compound & space group & experiment & theory & result \\
\hline
tetragonal LiBiOF$_{2}$ & P4/nmm & - & HSE06 & calculated least direct gap 4.98 eV \\
rhombohedral Ca$_{3}$SnO & R$\bar{3}$m & - & HSE06 & calculated least direct gap 1.02 eV; density 3.68 g/cm³; energy above competing phases 13 meV/atom \\
Lu2TaReN6 & Pc & - & HSE06 & calculated least direct gap 1.69 eV; calculated band gap with spin-orbit coupling 1.60 eV \\
monoclinic SrGaH$_{5}$ & P2$_{1}$ & - & HSE06 & calculated least direct gap 2.97 eV \\
orthorhombic PtSnS & Pca2$_{1}$ & PtSnS (orthorhombic): density 10.06 g/cm³ (X-ray density) & HSE06 & calculated least direct gap 1.25 eV; density 9.98 g/cm³; energy above competing phases -89 meV/atom \\
rhombohedral thallium(I) iodate (TlIO$_{3}$) & R3m & - & r²SCAN+rVV10 & calculated least direct gap 2.97 eV \\
CsLuMgS3 & Cmcm & - & HSE06+D3 & calculated least direct gap 3.94 eV; density 4.54 g/cm³; energy above competing phases 60 meV/atom \\
monoclinic PtPS & P2$_{1}$/c & - & HSE06 & calculated least direct gap 2.19 eV \\